Calculated properties

According to r²SCAN, an O atom (bonded to 1 In, 1 Ga and 2 Zn; to 1 In, 1 Ga and 1 Zn without the defect; 3.73 Å from the defect) at an O vacancy holding one H (charge -1; as H on metal; the missing O was bonded to 1 In, 1 Ga and 1 Zn; nearest metals In at 1.8 Å, Zn at 1.9 Å, Ga at 2.1 Å, In at 2.7 Å and In at 3.5 Å) in amorphous form of InGaZnO4 (remark: such values missed their lab check; a learned potential made the glass; it may ionize in a larger cell; metals trap two of the electrons, and in HSE06 such forms are almost never as stable as charge +1) has a nuclear quadrupole coupling constant C_Q of ¹⁷O of -2.16 MHz and a η (EFG) of 0.80.
At the PBEsol + Boltzmann transport with electron-phonon scattering level, CrB-type ScSi in Cmcm (c < a < b setting) (remark: the same calculation in r2SCAN missed its lab check on Hall coefficients for a constant mean free path; so anisotropic that a polycrystal's value can lie far from the mean) shows an ordinary R_H at 295 K (H ∥ a, low-field limit, negative if electron-like) of 0.535 ×10⁻¹⁰ m³/C, an ordinary Hall coefficient R_0 at 295 K in a weak field parallel to b (negative for electron-like carriers) of 2.13 ×10⁻¹⁰ m³/C, a low-field ordinary R_H (295 K, H ∥ c) of 9.04 ×10⁻¹⁰ m³/C, a directional mean of the ordinary Hall coefficient for ω_cτ ≪ 1 at 295 K (R_H < 0 for electrons) of 3.90 ×10⁻¹⁰ m³/C and a μ_Hall (295 K, e-ph scattering only, from direction-averaged quantities) of 23 cm²/(V s).
According to ωB97M-V//ωB97X-D3(BJ), gaseous ZrEt (name: ethylzirconium) has a Zr 4d contribution to the orbital occupied by the extra electron at the optimized anion geometry of 96 % and an rms radius of the added electron's orbital at the anion equilibrium geometry of 1.5 Å.
At the B2GP-PLYP-D3(BJ)//ωB97X-D3(BJ) level, the gas-phase dissociative electron attachment e⁻ + RhBr(CO)3 → Rh(CO)3 + Br⁻ (remark: not checked against measurements) shows a thermodynamic threshold (T = 0 K) of -0.05 eV.
At the optB88-vdW//rev-vdW-DF2 level, ligand loss from Al(CH3CH(CH2)CH3)2F* to give Al(CH3CH(CH2)CH3)F* and CH3CH(CH2)CH3* on aluminum-terminated γ-TiAl(110) (remark: the same calculation in rev-vdW-DF2 missed its lab check) shows a transition-state energy relative to the adsorbed reactant of 0.12 eV and an E_TS relative to the gas-phase reactant of -1.65 eV.
According to ωB97M-V//ωB97X-D3(BJ), the Os(OH)2⁺ + OH dissociation channel of isolated Os(OH)3⁺ (remark: not checked against measurements; includes a large, rough spin-orbit shift; a ground state's spin is unsure) has an energy change on dissociation at 0 K of 3.62 eV.
According to HSE06 on r²SCAN geometries, an O atom (neighbours Ga at 1.82 Å (which has 3 O), Zn at 1.94 Å (4 O), In at 2.14 Å (6 O); 2.84 Å from the defect) at an O vacancy (charge +1; the missing O was bonded to 3 Ga; nearest metals Ga at 1.7 Å, Ga at 2.0 Å, Ga at 2.1 Å, Ga at 2.8 Å and Ga at 3.4 Å) in amorphous InGaZnO_x (In/Ga/Zn molar ratio 1/4/1) (remark: a learned potential made the glass; this form is never the stable one in HSE06) has a s-channel spin population in the atom's projector augmented-wave sphere of 0.006 electrons and a p spin population ρ_p inside the atom's PAW sphere of 0.047 electrons.
According to PBEsol on r²SCAN geometries, slip by 1/6[11-2] on the (111) plane in Ge in Fd-3m (glide set, 2% biaxial tensile strain in the slip plane) (remark: not checked against measurements) has a γ_us (normal relaxation only) of 1369 mJ/m² and a GSFE at full slip (normal relaxation only) of 81.0 mJ/m².
According to transition-state theory with Eckart tunneling on r²SCAN-D4//ωB97X-D3(BJ), the gas-phase reaction C6H5NH2 + cyclo[CH2SiH2CH2SiH2] → C6H5NHSiH2CH2SiH2CH3 (second reactant: a molecular model of a carbosilane ring of two Si; surface modeled: a low-k organosilicate) (remark: not checked against measurements) has a log10 k_HPL at 100 °C (k in cm³/molecule/s) of -34.4, a log10 k_HPL at 200 °C (k in cm³/molecule/s) of -30.4, a log10 k_HPL at 300 °C (k in cm³/molecule/s) of -27.7 and a log10 k_HPL at 400 °C (k in cm³/molecule/s) of -25.9.
At the PBEsol at r²SCAN's lattice level, Si-site Al complexed with a F interstitial (Al(Si)–F(i)) in 4H-SiC (4H polytype, charge 0, Cs symmetry, local vibrational mode: the highest of 4, mainly a stretch of C-F) (remark: may lie within the host's longitudinal optical band) shows a harmonic frequency ω of 953 cm⁻¹.
At the ωB97M-V/SMD//B3LYP-D4 with no outer waters level, [Ni(C6H5N3)(H2O)5]2+ in water (octahedral, triplet, ligand bound by 1 ring N, protonated at ring N; ligand, in any protonation state: benzotriazole) shows a Ni–N(ring) Wiberg bond index of 0.23 and a Wiberg bond index between nickel and the aqua ligand of 0.16.
At the r²SCAN+rVV10 level, the reaction Si-CH3 + HCl → Si-Cl + CH4 of one molecule with one Si-CH3 bond in amorphous organosilicate dielectric (SiCOH) containing one -CH3 group per silicon atom (simulated as Si22C22O33H66) (1.84 Å bond selected for a low-energy activated complex, first shell of 3 O and 1 C for the attacked Si, 3 H and 1 Si for the leaving C, Si–C–neighbor angles 111°, 111°, 112°) (remark: barely checked against measurements; the glass is a bond-switching model; probably about 0.2 eV too low, to judge by coupled cluster on molecules) shows a transition-state energy relative to the gas-phase molecule and pristine glass of 1.19 eV and a transition-state energy above the molecule's lowest state beside the bond of 1.68 eV.
According to B2GP-PLYP-D3(BJ)//ωB97X-D3(BJ), the gas-phase dissociative electron attachment e⁻ + RhMe → Rh⁻ + CH3 (remark: not checked against measurements; a ground state's spin is unsure; an atom's spin-orbit lowering may be too small) has a thermodynamic threshold (T = 0 K) of 1.35 eV.
According to RPBE-D3//r²SCAN+rVV10, TaCl5 adsorbed on β-Si3N4(0001) with 6.0 OH and 6.0 NH per nm² (coverage 0.67 per nm², intact) (remark: not checked against measurements; the surface is metastable, as it has a lower form; a bond of the surface opens) has an adsorption energy, negative when adsorption is favourable of -1.13 eV.
According to PBEsol, theta-CuAl2 in I4/mcm (r2SCAN-relaxed structure) has a G/A (ballistic) across (001) of 1.13 ×10¹⁵ S/m², a G/A (ballistic) across (100) of 0.962 ×10¹⁵ S/m², a G/A (ballistic) across (110) of 0.920 ×10¹⁵ S/m², a G/A (ballistic) across (101) of 1.01 ×10¹⁵ S/m² and a G/A (ballistic) across (111) of 1.00 ×10¹⁵ S/m².
According to r²SCAN, an Au vacancy (VAu) in AuAl in P21/m (unit cell angle β = 92°) (remark: this method missed its lab check on diffusion in compounds) has an effective formation energy at 300 °C and exact stoichiometry of 0.75 eV.
According to r²SCAN+rVV10//rev-vdW-DF2, Ti(CH3NCH2) surface species on an Al3Ti(110) slab with aluminum termination (remark: the same calculation in rev-vdW-DF2 missed its lab check) has a formation energy relative to Ti(s), CH4(g), NH3(g) and H2(g) of 1.38 eV.
According to LDA, tetragonal (P42/nmc) HfO2 with Mg on 3.12% of the cation sites and compensating vacancies on 1.56% of the O sites (clamped to the polar phase's (111) plane at -3% biaxial strain, in its own lowest orientation, one quasi-random Hf31MgO63 cell) (remark: the same calculation in r2SCAN+rVV10 missed its lab check; the tetragonal cell is distorted, and is tetragonal only on average) has a total energy relative to the ferroelectric orthorhombic (Pca2_1) film of -16.9 meV per formula unit.
At the r²SCAN-D4//ωB97X-D3(BJ) level, gaseous RuBr(CO)2⁺ (singlet, cation of: bromodicarbonylruthenium) shows a ΔE(singlet → triplet) excluding zero-point energy of 0.40 eV.
According to r²SCAN+rVV10, the reaction Si-F + HCl → Si-Cl + HF of one molecule with one Si-F bond in amorphous fluorinated silicon oxide (SiOF) with 7 at.% fluorine (simulation cell Si36F8O68) (reaction at the bond whose TS lies lowest of those examined) (remark: barely checked against measurements; the glass is a bond-switching model; probably about 0.2 eV too low, to judge by coupled cluster on molecules) has a transition-state energy above the molecule's lowest state beside the bond of 1.65 eV.
According to r²SCAN with HSE06 band edges, a Ni interstitial (Ni(i)) in cubic AlP (remark: a lower state may be missing; less sure for a partly filled d or f shell) has a (+/0) defect level above the top of the valence band of 0.75 eV and a (+/0) defect level below the bottom of the conduction band of 1.53 eV.
According to PBEsol, the {100}-microfaceted close-packed step (A step) on the (111) surface of Al in Fm-3m (10-fold coordinated Al atom (neighbors within 3.41 Å) on the stepped (223) surface with 11.5 Å wide terraces and unreconstructed single-layer steps) has an atomic shift from the bulk-truncated position perpendicular to the vicinal plane (positive toward the vacuum) of 0.16 Å and a mean bond-length relaxation (d − d_bulk)/d_bulk of 0.9 %.
At the r²SCAN+rVV10 level, an unsupported (100) nanosheet comprising 8 cationic layers of t-Hf0.5Zr0.5O2 (P42/nmc) (Miller indices referred to a 3.6 × 3.6 × 5.2 Å cell, alternating Hf and Zr planes, 4 H2O adsorbed per 37 Å² cell on each surface) (remark: not checked against measurements) shows an E_form from bulk monoclinic P21/c and free molecular H2O at 0 K of -51.9 meV per cation and a bulk energy difference ΔE, parent phase minus monoclinic (P21/c) phase of 94.5 meV per cation.
At the transition-state theory on ωB97M-V//r²SCAN+rVV10 level, HfI4 adsorbed on a full inhibitor layer of butylphosphonic acid (bound by BuPO3H2 + OH* → PC4H10O3* + H2O; 3.3 per nm²), less one molecule per cell, on amorphous HfO2 with 6.7×10¹⁴ OH/cm² (1.19 nm² surface unit cell, gas-phase pressure of 10 Pa) (remark: not checked against measurements; one patch of a glass that a learned potential made; with estimated vibrations) shows a log₁₀ of the equilibrium fractional surface coverage of the undissociated molecule at 250 °C, reactions excluded of 0.0.
At the RPBE//rev-vdW-DF2 level, CH2CH(CH)O on Ir(211) (remark: the same calculation in rev-vdW-DF2 missed its lab check) shows an E_f [CH4(g)/H2O(g)/H2(g) reference] of 4.25 eV.
According to PBE0-D3(BJ), the gas-phase reaction Ag(guan) → Ag + guan (guan: N,N'-diisopropyl-2-dimethylamidoguanidinato) has a closest Ag···N distance to the leaving ligand in the undissociated reactant of 2.247 Å, a longest Ag–N distance to the leaving group in the reactant of 2.255 Å, a total Wiberg-Mayer bond order to the leaving ligand of 0.65, a net charge on the dissociating ligand in the undissociated reactant from Bader analysis of -0.53 e and a vertical bond dissociation energy, electronic energy only of 244 kJ mol⁻¹.
At the B2GP-PLYP-D3(BJ)//ωB97X-D3(BJ) level, gaseous SiCl2(NHtBu) (name: (tert-butylamido)dichlorosilicon) (remark: not checked against measurements) shows a vertical ionization energy of 7.91 eV, an adiabatic IP of 6.58 eV, a vertical electron affinity (VEA) of 1.09 eV, an EA_ad of 2.15 eV and a vertical detachment energy (VDE) of the anion of 3.12 eV.
At the HSE06-D3(BJ)//r²SCAN+rVV10 level, the reaction H* + H* → H2(g) (recombinative desorption; both atoms leave one Ge atom) with both atoms from the first of two neighbouring top atoms that aren't dimerised (GeH-H and GeH-H) on hydrogen-passivated silicon (001) surface with 2×1 periodicity (2.36 nm² surface cell) (remark: not checked against measurements; includes a rearrangement after desorption) shows a desorption energy E_des (gaseous product) of -0.12 eV.
At the r²SCAN level, wurtzite-type GaN with zinc substituted on 4.17% and zirconium on 4.17% of the cation sites (no applied stress, one quasirandom Ga44Zn2Zr2N48 supercell, single-domain homogeneous reversal by way of the h-BN-type structure) (remark: not checked against measurements) shows a switching barrier E_b of 432.9 meV per formula unit, an energy of the switched state referenced to the as-built state, dopants staying on the same sites of 1.1 meV per formula unit and a ½ΔP on switching, c-axis component of 130.8 μC/cm².
According to PBE0-D3(BJ)//ωB97X-D3(BJ), the gas-phase dissociative ionization e⁻ + 1-C4H8 → C2H5 + C2H3⁺ + 2 e⁻ (parent molecule: 1-butene) has a thermodynamic threshold (T = 0 K) of 12.83 eV.
According to ωB97M-V//ωB97X-D3(BJ), gaseous Ti(NMe2)2⁺ (cation of: bis(dimethylamido)titanium) has a lowest-energy spin multiplicity of 2.
According to PBEsol, a B interstitial (B(i)) in hcp Ru (ground-state configuration along the migration path) (remark: this method missed its lab check) has a lowest eigenvalue of the elastic dipole tensor (positive for lattice expansion) of 18.0 eV, an intermediate eigenvalue of the elastic dipole tensor (positive for lattice expansion) of 18.0 eV and a P_1 (elastic dipole principal values ordered P_1 ≥ P_2 ≥ P_3, positive for dilatation of the crystal) of 19.9 eV.